Calculated properties

We ran PBEsol on Cs2ThBr2Cl3I [Fmm2] and found that its average electronic part of the relative permittivity is 3.128 and its isotropically averaged refractive index n(λ → ∞) is 1.768. We ran PBEsol on Rb3KBr4F4 [Amm2] and found that its average electronic part of the relative permittivity is 2.857 and its isotropically averaged refractive index n(λ → ∞) is 1.690. When Ba3Y4O9 [R3, rhombohedral] is calculated with r2SCAN, the average electronic part of the relative permittivity is 3.902, the isotropically averaged refractive index n(λ → ∞) is 1.976 and the birefringence Δn (ne − no) is 0.022. We ran r2SCAN+D3(BJ)-ATM on ordered In0.25Ga0.5Al0.25As [R3m, rhombohedral] (remark: doubtful) and found that its average electronic part of the relative permittivity is 10.98 and its isotropically averaged refractive index n(λ → ∞) is 3.314.